TiCoNi4Al4 (Cm), (010) surface, 6.1 Å film
functional: HISS
E_vac − EF: 4.8 eV

rhombohedral RaB₂PbO₆ (R-3, No. 148), neutral Fᵢ center, supercell size: 30 atoms
functional: DD-r²SCANH
remark: doubtful
calculated largest energy gap near the Fermi level: 3.146 eV

monoclinic Ba₇Sb₄O(0 1 0) (C2/m, No. 12), d_slab = 8.5 Å
functional: HLE16
calculated E_gap: 1.1 eV

tetragonal Al₅NiRu₄(1 0 1) (P4/mmm, No. 123), d_slab = 11.7 Å
functional: BEEF-vdW
E_vac − EF: 4.1 eV

trigonal ULi₂N₂ (P-3m1, No. 164), C_N center, site fraction 1/18
functional: PBEsol+SOC
remark: doubtful
average DOS within approximately ±0.4 eV of the Fermi level: 0.818 states/eV per atom
total magnetization of the cell: 10.24 μB
max. atomic spin moment ms: 1.142 μB
largest magnitude of the atomic orbital moment μL: 1.377 μB

Mg3Ru3Ga2B (P31m), Mn substituting for Mg, 1 in 9
functional: DFT (PBEsol)
average DOS within approximately ±0.4 eV of the Fermi level: 0.558 states/eV per atom
spin polarisation near the Fermi level: 4.08 %
total magnetization of the cell: 3.037 μB
max. atomic spin moment ms: 2.812 μB

monoclinic Ga₃In₃S₂Te₄ (Cm, No. 8)
functional: rVV10
heat of formation: -0.4 eV per atom

triclinic ordered Sn₀.₂₅Si₀.₇₅ (P1, No. 1), neutral V_Si center (site 2 of 6), supercell size: 32 atoms
functional: DFT (PBEsol)
calculated occupied-unoccupied gap: 0.000 eV

Nb12Al5SiC6 (P-62m)
functional: MS0
average DOS within approximately ±0.4 eV of the Fermi level: 0.351 states/eV per atom
energy of mixing ΔE_mix (reference states: Nb₂AlC and Nb₂SiC, both in space group P63/mmc): 5.907 meV atom⁻¹

rhombohedral TlLaSeTe(11-20) (R3m, No. 160), d_slab = 11.2 Å
functional: hybrid DFT (HSE06)
calculated lowest direct bandgap: 2.039 eV

D0c AlPt₃, Au_Pt center (site 1 of 2), site fraction 1/24
functional: hybrid DFT (HSE06)
remark: doubtful: it includes the strain energy of another functional's geometry
substitutional energy: 0.7 eV

Mg3Pb3P2TeO14 (P321), N substituting for O (site 3 of 3), 1 in 28
functional: hybrid DFT (HSE06)
calculated largest energy gap near the Fermi level: 2.448 eV
calculated occupied-unoccupied gap: 2.448 eV
total magnetization of the cell: 1 μB
max. atomic spin moment ms: 0.575 μB
measured: undoped Mg3Pb3P2TeO14 (trigonal, P321): band gap = 4.96 eV

Cd5S3Se2 (C2), In substituting for Cd (site 1 of 3), 1 in 15
functional: DFT (PBEsol)
substitutional energy: 0.7 eV

MgYRh4Sb2 (R-3m), (11-20) surface, 4.4 Å film
functional: DFT (PBEsol)
surface energy per unit area: 1.1 J/m2

tetragonal lithium gallium oxide(1 1 0) (I-42d, No. 122), d_slab = 6.3 Å
functional: MACE-MPA-0 (machine-learned potential)
surface energy per unit area: 1.2 J/m2

wurtzite gallium(III) nitride, Mo_Ga center, site fraction 1/18
functional: hybrid DFT (HSE06)
remark: doubtful: the moment doesn't fit the electron count, so bands are partly filled on this k-mesh
calculated largest energy gap near the Fermi level: 1.895 eV
calculated occupied-unoccupied gap: 0.000 eV
total magnetization of the cell: 1.25 μB
max. atomic spin moment ms: 1.039 μB
measured: undoped GaN (hexagonal, P63mc): band gap = 3.5 eV (0 K)

orthorhombic PbLi₂S₂Se (Cmc2₁, No. 36)
functional: PBEsol+D3
hole effective mass (harmonic mean over directions): 0.719 mₑ

namansilite (MnNaSi₂O₆), Ni_Mn center, site fraction 1/4
functional: DFT (PBEsol)
substitutional energy: 2.1 eV

caesium silver bismuth chloride double perovskite (Fm-3m, No. 225), K_Ag center, site fraction 1/4
functional: hybrid DFT (HSE06)
calculated largest energy gap near the Fermi level: 2.910 eV
calculated occupied-unoccupied gap: 2.910 eV
measured: undoped Cs2AgBiCl6 (elpasolite (double perovskite), Fm-3m): band gap = 2.77 eV (powder, indirect)

hexagonal Ag₆CaSr₂ (P6/mmm, No. 191)
functional: PET-OMAD-S (machine-learned potential)
isotropic shear modulus μ (Hill approximation): 17.78 GPa
Young's modulus (Voigt–Reuss–Hill average): 46.98 GPa
elastic stiffness constant C11: 90.32 GPa
elastic stiffness constant C12: 56.43 GPa
elastic stiffness constant C13: 27.79 GPa
elastic stiffness constant C33: 41.31 GPa

orthorhombic Ag₃FeF₇ (Cmmm, No. 65), Br_F center (2-fold site), x_Br = 7.14%
functional: HSE12s
remark: not the ground state
total magnetization of the cell: 8 μB
max. atomic spin moment ms: 4.284 μB

tetragonal cadmium thiochromite (I4₁/amd, No. 141), Sb_Cd center, site fraction 1/4
functional: r²SCAN+rVV10
remark: doubtful: it includes the strain energy of another functional's geometry
substitutional energy: 2.7 eV

CuInS2 (Pna21), (010) surface, 15.5 Å film
functional: DFT (LDA)
VBM depth below vacuum: 5.3 eV
measured: CuInS2 (I-42d): ionisation energy = 5.05 eV

monoclinic ordered Hg₀.₅Zn₀.₅S(0 1 0) (Cm, No. 8), d_slab = 5.9 Å
functional: HISS
VBM depth below vacuum: 6.7 eV

orthorhombic AlAg₅La₆(0 1 0) (Cmmm, No. 65), d_slab = 8.0 Å
functional: DFT (PBEsol)
average DOS within approximately ±0.2 eV of the Fermi level: 1.058 states/eV per atom

TaIrSi (F-43m), Al substituting for Si, 1 in 16
functional: DFT (r2SCAN)
calculated largest energy gap near the Fermi level: 0.848 eV
calculated occupied-unoccupied gap: 0.000 eV

Li2YLuS4 (I-4m2)
functional: DFT (r2SCAN)
effective mass of electrons: 0.38 mₑ

tetragonal Ni₂PtCo(1 0 0) (I4/mmm, No. 139), d_slab = 7.2 Å
functional: hybrid DFT (HSE06)
calculated E_gap: 0.0 eV

trigonal PbCa₂I₆ (P-31m, No. 162), two-dimensional crystal, 3 monolayers
functional: vdW-DF3-opt1
effective mass of electrons: 0.76 mₑ

tetragonal Al₂Ga₅As₇ (I-4m2, No. 119), neutral V_As center (site 1 of 4), supercell size: 28 atoms, reference: pure elements
functional: DFT (PBEsol)
E_form: 2.8 eV

Ba2ZnAsSb (Cmc21)
functional: BLYP+D3(BJ)
remark: doubtful: it includes the strain energy of another functional's geometry
heat of formation: -1.0 eV per atom

chalcopyrite silver gallium ditelluride, Li_Ag center, site fraction 1/8
functional: DFT (PBEsol)
substitutional energy: -1.4 eV